Ag3Pt7 (space group Amm2) by DFT (r2SCAN) -> volume-specific absorption cross-section σ_abs/V of a small sphere in H₂O (400–700 nm) 14 μm²/μm³, volume-specific absorption cross-section σ_abs/V of a small sphere in H₂O (700–1350 nm) 2.6 μm²/μm³
MoGd2LiO6 (space group C2/m) by r2SCAN+U -> effective hole mass parallel to b 2.1 m_0
Fe7Si4O16 (space group P21/c) by r2SCAN+U -> average volume per atom 11.0 Å^3/atom
VRhSe4 (space group Pmn21) by r2SCAN+rVV10 -> n(Rh 4d) per atom summed over filled states 7.9, Rh 4d-band center vs. EF (occupied states) -3.28 eV, n(V 3d) per atom summed over filled states 3.8, V 3d-band center vs. EF (occupied states) -2.52 eV, n(Se 4p) per atom summed over filled states 4.3, Se 4p-band center vs. EF (occupied states) -3.40 eV
C6H6F4N4O8 (space group P21/c) by r2SCAN+rVV10 -> n(N 2p) per atom summed over filled states 2.7, band center ε_2p − E_VBM of occupied N states -5.80 eV, n(F 2p) per atom summed over filled states 5.3, band center ε_2p − E_VBM of occupied F states -4.64 eV
AsTe (space group I4/mmm) by r2SCAN+rVV10 -> CIELAB lightness L* 90, CIELAB a* 2, CIELAB b* 1, chroma in the CIE L*a*b* colour space 3
Cu2NiSc (space group I4/mmm) by DFT (r2SCAN) -> dNN(Cu–Cu) 2.57 Å, closest Sc–Ni contact distance 2.57 Å
Zn6Pt5Rh (space group P2/m) by DFT (r2SCAN) -> closest Rh–Zn contact distance 2.61 Å, closest Pt–Zn contact distance 2.63 Å
WTi (space group P21/m) by DFT (r2SCAN) -> shear modulus G 53.1 GPa, Young's modulus (Y) 146 GPa, Poisson's ratio σ 0.37, volumetric mass density 11.9 g/cm3, incompressibility K 190 GPa, universal anisotropic index 0.49
InIr2Mg3La3 (space group P-62m) by DFT (r2SCAN) -> real part ε1 of the complex permittivity for 633 nm light -3.9, dielectric loss factor ε″ at 633 nm wavelength 21
CaY2F8 (space group C2/m) by DFT (r2SCAN) (remark: elastically unstable) -> second-order elastic constant C11 196 GPa, second-order elastic constant C12 49.8 GPa, second-order elastic constant C13 41.2 GPa, second-order elastic constant C22 204 GPa, second-order elastic constant C23 57.0 GPa, second-order elastic constant C33 148 GPa
Mg5YSr4 (space group P4/mmm) by DFT (r2SCAN) -> shear modulus G 14.8 GPa, Young's modulus (Y) 36.7 GPa, Poisson's ratio σ 0.24, volumetric mass density 2.68 g/cm3, incompressibility K 23.8 GPa, universal anisotropic index 2.0